Computed values

| crystal | symmetry | functional | remark | ΔE_mix vs. Cmmm Sb3O7F and Cmmm Nb3O7F [meV/atom] |
|---|---|---|---|---|
| Nb2SbO7F | Amm2 | SevenNet-0 (machine-learned potential) | doubtful: the cell and its end members may not have kept one structure | 27.05 |
| NbSb2O7F | No. 65 | r2SCAN | doubtful: it includes the strain energy of another functional's geometry | 72.61 |